[HSE06] orthorhombic Zn2AgMgTe4 (space group Ama2), at the lattice parameters of MgAgZn2Se4: computed band gap = 0.0 eV
[PBEsol] V4Co4Zn3Cu (space group I4mm): computed band gap = 0.0 eV
[HSE06] SnTe2 (space group Pa-3): computed band gap = 0.0 eV
[HSE12] PtN2O2 (space group R-3m): computed band gap = 3.8 eV
[HSE03] trigonal Mg4SSe3 (space group P3m1): computed band gap = 3.6 eV
[LDA] ZrMnPt2 (space group Pmmm) (remark: not the ground state): computed band gap = 0.0 eV
[SCAN] hexagonal Al3CoRh2Hf3 (space group P-62m): computed band gap = 0.0 eV
[HSE06] ScCuSe2 (space group R-3m): computed band gap = 2.0 eV
[LDA] MnAl12 (space group Im-3), +1.5% uniaxial strain along [111]: computed band gap = 0.0 eV
[HSE06] rhombohedral Mo2VTiO6 (space group R3), uniaxial [0001] strain of +2% (remark: doubtful): computed band gap = 0.0 eV
[HSE06] monoclinic VTa7C4 (space group Pm): computed band gap = 0.0 eV
[DD-PBE0] KNbO3 (space group Pm-3m): computed band gap = 2.7 eV